With transition-state theory on ωB97M-V//r2SCAN+rVV10, we obtain for the reaction NH2* + aniline → NHPh* + NH3 on α-cristobalite SiO2(101) slab terminated with NH2 at 4.9 groups/nm² (supercell area 1.63 nm², p_gas = 10 Pa) (remark: not checked against measurements; the slab has a lower form; the surface is metastable, as it has a lower form) an Arrhenius activation energy for desorption of the gaseous product at 250 °C of 0.30 eV and a 250 °C desorption rate constant of the gaseous product, as log10(k/s⁻¹) of 12.2.